Calculated properties

Q: What does DFT (PBEsol) give for orthorhombic MnFe2Co3 [Cmmm]?
A: The DOS near EF (about ±0.2 eV) is 1.230 states/eV per atom, the DOS spin polarization near EF is -13.43 %, the Voigt–Reuss–Hill shear modulus is 95.20 GPa, the VRH Young's modulus is 246.2 GPa, the maximum local spin moment is 2.567 μB and the Poisson's ratio (Voigt–Reuss–Hill average) is 0.293.

Q: What does DFT (PBEsol) give for cubic TiRu2Si [Fm-3m]?
A: The DOS near EF (about ±0.2 eV) is 0.034 states/eV per atom.

Task: estimate the DFT (PBEsol) result for monoclinic Au3Sn2Bi2(110) surface [C2/m] (t_film = 8.1 Å) (remark: doubtful).
Answer: DOS near EF (about ±0.2 eV) 0.395 states/eV per atom

Q: What does HSE06 hybrid DFT give for the (11-20) surface of EuCdPb [P63mc] (7.5 Å film)?
A: The DOS near EF (about ±0.2 eV) is 0.257 states/eV per atom, the DOS spin polarization near EF is 9.17 % and the maximum local spin moment is 7.020 μB.

Q: What does DFT-LDA give for cubic FeSi(110) surface [Pm-3m] (t_film = 5.8 Å)?
A: The DOS near EF (about ±0.2 eV) is 0.999 states/eV per atom.

Q: What does HSE06 hybrid DFT give for tetragonal YMn2B2(100) surface [I4/mmm] (t_film = 5.1 Å)?
A: The DOS near EF (about ±0.2 eV) is 0.370 states/eV per atom, the DOS spin polarization near EF is -31.05 % and the maximum local spin moment is 3.765 μB.

Task: estimate the r2SCAN meta-GGA result for orthorhombic Ir2Ni5Ga(110) surface [Fmmm] (t_film = 8.3 Å).
Answer: DOS near EF (about ±0.2 eV) 1.430 states/eV per atom

Task: estimate the DFT (PBEsol) result for C14 Laves phase LuRe2(10-10) surface (t_film = 9.2 Å).
Answer: DOS near EF (about ±0.2 eV) 0.650 states/eV per atom

Q: What does r2SCAN meta-GGA give for the (11-20) surface of CeGa2 [P6/mmm] (4.2 Å film)?
A: The DOS near EF (about ±0.2 eV) is 1.073 states/eV per atom, the DOS spin polarization near EF is -0.65 % and the maximum local spin moment is 1.093 μB.

Q: What does DFT (PBEsol) give for monoclinic MgIn2(010) surface [Cm] (t_film = 6.7 Å)?
A: The DOS near EF (about ±0.2 eV) is 0.455 states/eV per atom.

Q: What does HSE06 hybrid DFT give for orthorhombic CaPd2Sb(100) surface [Pnma] (t_film = 11.3 Å)?
A: The DOS near EF (about ±0.2 eV) is 0.424 states/eV per atom.

Task: estimate the r²SCAN+rVV10 result for trigonal PdNi2(10-10) surface [P-3m1] (t_film = 9.0 Å).
Answer: DOS near EF (about ±0.2 eV) 0.910 states/eV per atom, DOS spin polarization near EF -63.94 % and maximum local spin moment 1.128 μB